{"formula": "La₂NiIr₂(001)", "sg": "Immm", "xc": "RPBE", "RPBE Ead(CO) [eV]": -1.88}
{"formula": "TlAgCdTe₃(110)", "sg": "Cm", "xc": "r²SCAN+rVV10", "surface energy per unit area [J m⁻²]": 0.42}